Within PET-OMat-S (machine-learned potential), PtCu5 (Pmmm) is found to have a K_0 of 156 GPa.
Within PBEsol, W2MoN3 (P-6m2) is found to have a K_0 of 387 GPa.
Within PBE, MgSnO3 (Pm-3m) is found to have a K_0 of 154 GPa.
Within Stillinger-Weber (force field), ordered Hg0.5Zn0.5S (P3m1) is found to have a K_0 of 85 GPa.
Within EAM (force field), CoNiCu2 (P3m1) is found to have a K_0 of 142 GPa.
Ag was studied in PBEsol, where its K_0 equals 119 GPa. When Ag (Fm-3m) is measured, the bulk modulus is 103.6 GPa.
Within MACE-MPA-0 (machine-learned potential), TiGeO4 (Cmmm) (lattice fixed to that of SnGeO4) is found to have a K_0 of 136 GPa.
Within PET-OMat-S (machine-learned potential), ordered PbS0.5Se0.5 (R-3m) is found to have a K_0 of 48 GPa.
Fe5Co2Ni3 (P4/mmm) was studied in EAM (force field), where its K_0 equals 140 GPa.
Within MACE-MPA-0 (machine-learned potential), CaAg5 (P6/mmm) is found to have a K_0 of 59 GPa.
PtAg2Cu3 (P4mm) was studied in EAM (force field) (remark: doubtful: it relaxed to a cell whose proportions differ from the given one's by over 8%), where its K_0 equals 125 GPa.
SnZnS2 (Cm) was studied in MACE-MPA-0+D3(BJ) (machine-learned potential) (remark: doubtful: it relaxed to a cell whose proportions differ from the given one's by over 8%), where its K_0 equals 45 GPa.
Zn3GaAlO6 (R3m) was studied in SevenNet-0 (machine-learned potential), where its K_0 equals 158 GPa.
Within PET-OMat-S (machine-learned potential), Al4TeSeS2 (Pm) is found to have a K_0 of 33 GPa.
Ti4CN3 (Pm-3m) was studied in r2SCAN, where its K_0 equals 288 GPa.
Within SevenNet-0 (machine-learned potential), CaLa2Cu2O6 (I4/mmm) is found to have a K_0 of 127 GPa.